Compound & Space group & Method & Result \\
\hline
C13H14FNO2S2Si & P-1 & r²SCAN+rVV10 & mean Bader charge (H) 0.04 e; mean Bader charge (C) -0.15 e \\
Ag$_2$CdF$_6$ & P-1, No. 2 & r2SCAN & mean Bader charge (Ag) 1.28 e; mean Bader charge (Cd) 1.54 e; mean Bader charge (F) -0.68 e \\